ordered InP0.75Sb0.25 (Amm2) by GGA-PBEsol → lowest zone-centre optic mode frequency (negative when imaginary) 32.61 1/cm
arsenopyrite-type iridium pernitride, biaxial ε∥ = +1.2%, (010) plane by HISS → cell volume per atom 9 Å³ per atom
K2TlCl3 (Immm), +0.5% biaxial strain in the (100) plane by HSE → theoretical Eg (direct) 4.949 eV, elastic strain energy 0.158 meV/atom, direction-averaged in-plane stress σip (positive for tension) 0.153 GPa
CsBeAs (C2/m) by r²SCAN (remark: without LO-TO splitting) → highest phonon wavenumber at q = 0 (without LO–TO splitting) 623 1/cm
ordered Sr0.5Ca0.5Al2O4 (Pm) by r²SCAN → Γ-point frequency of the computational cell's topmost phonon branch 731.5 1/cm, CaAl2O4–SrAl2O4 mixing energy (P21/m endmembers as reference) 8.301 meV/atom
ordered In0.25Ga0.5Al0.25P (P-42m), biaxial ε∥ = +1%, (001) plane by MS2 → elastic strain energy 1.634 meV/atom, direction-averaged in-plane stress σip (positive for tension) 1.248 GPa
ordered AuIn0.75Ga0.25O2 (P-3m1) by PET-MAD-S 1.6 (machine-learned potential) → second-order elastic constant C44 15.69 GPa, Poisson's ratio from the Hill-averaged bulk and shear moduli 0.391, polycrystalline longitudinal sound velocity 4.404 km s⁻¹, transverse elastic wave velocity in the polycrystal 1.863 km s⁻¹, θD from the mean sound velocity 259.7 K
Sr2CN2BrI (Cm) by GGA-PBEsol → heat of formation -1.4 eV atom⁻¹
ordered Mg0.75Zn0.25O (Pmm2), at 12 gigapascals by LC-ωPBE → theoretical band-gap energy 9.0 eV
ordered K2Si0.5Ge0.5As2 (I222) by SCAN+rVV10 → heat of formation -0.5 eV atom⁻¹
IrRuSi2 (Pmn21) by r²SCAN → density of electronic states g(E) within roughly 0.2 eV on either side of the Fermi level 0.260 states/eV per atom
LaMgAuAg (R3m) by HSE → lowest zone-centre optic mode frequency (negative when imaginary) 78.70 1/cm
Ge2MgS2Te (P3m1) by PET-OMAD-S (machine-learned potential) → arithmetic mean of the Voigt and Reuss shear moduli 22.65 GPa, E_VRH 58.73 GPa, second-order elastic constant C11 96.68 GPa, second-order elastic constant C12 35.84 GPa, second-order elastic constant C13 29.58 GPa, second-order elastic constant C33 61.50 GPa
TaV2N (C2/m) by HSE → transverse elastic wave velocity in the polycrystal 3.449 km s⁻¹, θD from the mean sound velocity 499.0 K
Tl3TaS4 (I-43m) by r²SCAN (remark: without LO-TO splitting) → highest phonon wavenumber at q = 0 (without LO–TO splitting) 428 1/cm
Ta2Rh (I4/mcm), constrained to the Ta2Co lattice by SCAN → density of electronic states g(E) within roughly 0.2 eV on either side of the Fermi level 0.593 states/eV per atom